First-principles data

PBEsol gives tetragonal SnTe3(100) surface [#129] (4.4 Å slab) (remark: doubtful) a work function of 3.89 eV. TM gives a neutral sulfur-on-selenium antisite defect (next to 3 Mo) in hexagonal WMo3S4Se4 [#187] (36-atom host supercell, chemical potentials taken from the elemental phases) (remark: doubtful: it includes the strain energy of another functional's geometry) an E_f of -0.40 eV. r²SCAN+D3(BJ) predicts that orthorhombic YTaN2O(110) surface [#26] (6.3 Å slab) has a surface energy per unit area of 1.67 J/m². r2SCAN predicts that Nb5Co4Ru2Pt [Imm2] (remark: doubtful: a missing or small moment may come from starting with too little spin, or none) has a heat of formation of -0.12 eV/atom. r²SCAN+rVV10 predicts that tetragonal Ca2MgPt7P3 [#119] has a DOS within ~0.4 eV of E_F of 0.303 states/eV per atom. PET-MAD-S 1.6 (machine-learned potential) gives a beryllium-on-silicon substitution in C40 WSi2 (1 of 18 replaced) a substitution energy of -0.56 eV. CAM-B3LYP predicts that orthorhombic HgZn4SSe4 [#22] has a theoretical band gap of 4.64 eV. r2SCAN gives a magnesium-on-silver substitution in tetragonal AgInGa5 [#123] (1 of 8 replaced) (remark: doubtful) a substitution energy of -0.51 eV. PET-MAD-S 1.6 (machine-learned potential) gives rhombohedral ZnInPS [#160] a heat of formation of -0.63 eV/atom. HSEsol+SOC predicts that cubic double perovskite Cs2KInCl6(110) surface (7.7 Å slab) (remark: doubtful: it includes the strain energy of another functional's geometry) has a surface energy per unit area of 0.15 J/m². r2SCAN gives the (110) surface of WSb2S [C2/m] (9.4 Å film) a DOS within ~0.2 eV of E_F of 0.363 states/eV per atom. PBEsol gives rhombohedral CrWN2(11-20) surface [#160] (7.1 Å slab) (remark: not the ground state; doubtful) a magnetization M of 0.08 Bohr magnetons per atom. r2SCAN gives a selenium-on-oxygen substitution (site 3 of 3) in triclinic Ba2LaRuO6 [#2] (1 of 24 replaced) (remark: not the ground state) a cell parameter a of 6.085 angstrom, a cell parameter along the b axis of 6.022 angstrom, a lattice parameter c of 6.237 angstrom, an average nearest-neighbor distance at the doped site of 2.399 angstrom and an atomic volume change ΔΩ/Ω_0 of 3.649 %. MACE-MPA-0 (machine-learned potential) gives tetragonal KFeAs(100) surface [#129] (5.8 Å slab) a surface energy per unit area of 0.30 J/m². HSE06 gives Br substituting for O (site 1 of 2) in ScAlO3 perovskite [Pnma] (1 in 24) a cell spin magnetic moment of 1 Bohr magnetons. HSE06 predicts that a neutral vacant zinc site (next to 4 Zn and 4 Zr) in cubic ZrAuZn2 [#216] (32-atom host supercell, chemical potentials taken from the elemental phases) (remark: doubtful: it includes the strain energy of another functional's geometry) has an E_f of -0.06 eV.